Calculated properties

O substituting for N at the Σ7 (21-30) twin boundary in WC-type TaN, substituting for N 3.3 Å from the boundary plane, one solute atom per 0.90 nm² by r²SCAN (remark: not checked against measurements) -> bulk-to-segregation-site energy difference for the solute, substitutional in bulk TaN as reference (negative = exothermic segregation) -0.85 eV